Calculated properties

With DFT (LDA), we obtain for a (010)-oriented surface of ZrTi2N3 (#71) (8.8 Å thick film) (remark: doubtful: it includes the strain energy of another functional's geometry) a surface energy of 1.8 J/m².
Calculations on a (100)-oriented surface of RuPdGe2 (#4) (14.7 Å thick film) with DFT (PBEsol) yield a density of states within about 0.2 eV of the Fermi level of 0.311 states/eV per atom.
With rev-vdW-DF2, we obtain for an atomically thin sheet of 3R-TaS2 (1-layer) a cleavage energy of 0.4 J/m².
Calculations on WC-type TaC (#187) with DFT (PBEsol) yield a density of states within about 0.4 eV of the Fermi level of 0.737 states/eV per atom and a highest zone-centre vibration of the computed cell of 530.5 cm⁻¹.
With PBE+D3(BJ), we obtain for a (110) film of SiO2 (about 12 Å thick, with Se for the outermost O) an electron affinity of 3.9 eV.
With PET-OMAD-S (machine-learned potential), we obtain for neutral Si on the Li site (11-fold site) in Li2Si (#166) (silicon-rich, 24 atoms/cell) a defect formation energy of 0.7 eV.
With vdW-DF-cx, we obtain for a sheet of MoSSe (P-3m1) (2 layers) (remark: doubtful) an electron affinity of 5.0 eV.
Calculations on a (010)-oriented surface of La2YLuO6 (#8) (3.8 Å thick film) with DFT (PBE) yield an electron affinity of 1.7 eV.
Calculations on a Ga-on-Li substitution in NiCu2Li (#123) (site fraction 1/8) with DFT (LDA) yield a substitution energy of -1.1 eV.
With DFT (r2SCAN), we obtain for a (110)-oriented surface of ordered W0.5Mo0.5Si2 (#123) (6.8 Å thick film) a density of states within about 0.2 eV of the Fermi level of 0.588 states/eV per atom.
Calculations on a Ge-on-Ga substitution (next to 1 Ga and 3 Se) in ordered GaSe0.5S0.5 (#187) (site fraction 1/16) with DFT (LDA) (remark: doubtful: the moment doesn't fit the electron count, so bands are partly filled on this k-mesh) yield a net spin moment of the cell of 0.556 μB and a largest spin moment on one atom of 0.087 μB.
With DFT (PBEsol), we obtain for a (111)-oriented surface of vacancy-ordered double perovskite Cs2SnI6 (6.7 Å thick film) a surface energy of 0.1 J/m².
With DFT (PBE), we obtain for a (010)-oriented surface of ordered W0.5Mo0.5 (#65) (6.7 Å thick film) a surface energy of 3.1 J/m².
With PET-OMat-S (machine-learned potential), we obtain for a neutral Sr vacancy in SrMg4Ti (P-6m2) (36-atom cell, from the pure elements) a defect formation energy of 1.7 eV.
Calculations on ordered Zr0.5Hf0.5O2 (#65) with B3LYP yield a computed band gap of 5.7 eV.
With PET-MAD-S 1.6 (machine-learned potential), we obtain for Y3AlN4 (#215) an energy of formation of -1.6 eV per atom.